Computed values

Gd3S2F4 (I4/mmm), +3% axial strain along [001] at fixed cross-section
functional: DFT (PBEsol)
mean distance to the nearest neighbour: 2.534 Å
shortest distance from Gd to its first shell of neighbours: 2.348 Å
longest distance from Gd to its first shell of neighbours: 2.828 Å

CrPt6Pb intermetallic (P4/mmm)
functional: revTPSS
density of states within about 0.2 eV of the Fermi level: 1.018 states/eV per atom
spin polarisation near the Fermi level: 51.40 %
largest spin moment on one atom: 2.774 μB